First-principles data

non-crystalline SnO₂, one He atom, at one cell's lowest site, centred 1.52 Å from the nearest atom of the undisturbed glass, closest contact He to O 2.33 Å by PBE0-D3(BJ) on r2SCAN+rVV10 geometries (remark: not checked against measurements; a learned potential made the glass; bonds of the glass change) → solution energy (relative to the free gas, negative if bound) 0.25 eV
TaC (Fm-3m), interstitial Be by RPBE on r2SCAN geometries (remark: not checked against measurements) → dissolution energy of Be, referenced to bulk Be 3.49 eV
Ta₂N (P3̄1m, No. 162), Y_Ta, rich limits set by the pure elements or spontaneous vacancies, ignoring other compounds by optB86b-vdW on r2SCAN geometries (remark: not checked against measurements) → dissolution energy of Y from bulk Y (Ta-rich) 0.40 eV, dissolution energy of Y from bulk Y (N-rich) -1.14 eV
titanium trialuminide (TiAl3) (I4/mmm, tetragonal), substitutional K impurity at the Ti site, rich limits from the elemental reference phases or the onset of spontaneous vacancy formation, neglecting secondary compound phases by r²SCAN (remark: not checked against measurements) → dissolution energy of K from bulk K (Ti-rich) 5.54 eV, dissolution energy of K from bulk K (Al-rich) 3.80 eV
non-crystalline Zr₂Al₂O₇, one H2 molecule, at one cell's lowest site, centred 2.38 Å from the nearest atom of the undisturbed glass, closest contact H to O 2.11 Å by r2SCAN on r2SCAN+rVV10 geometries (remark: not checked against measurements; a learned potential made the glass; for the intact gas, which may also react with the glass) → solution energy (relative to the free gas, negative if bound) 0.24 eV
a-SiOₓ (x = 1.75, Si₄₀O₇₀ model), one triplet O2 molecule, at one cell's lowest site, centred 3.19 Å from the nearest atom of the undisturbed glass, closest contact O to O 3.10 Å by r2SCAN+rVV10 (remark: not checked against measurements; the glass is a bond-switching model; the search can miss sites where the gas takes an electron or reacts) → solution energy (relative to the free gas, negative if bound) -0.35 eV, zero-point correction to the dissolution energy 0.02 eV
IrSi (Pnma, No. 62), V_Si–S complex, S next to 6 Ir and 2 Si, including the vacancy's formation, S taken from H2S with release of H2, removed Si referred to the pure element by r2SCAN+rVV10 on rescaled r2SCAN geometries (remark: not checked against measurements) → energy of solution ΔE_sol (ZPE not included) 1.94 eV, heat of solution with the ZPE correction calculated in r2SCAN 1.85 eV
NbSi₂ (P6₂22, No. 180), Na_Si by RPBE on r2SCAN geometries (remark: not checked against measurements) → solution energy of Na relative to bulk Na and bulk Si 3.29 eV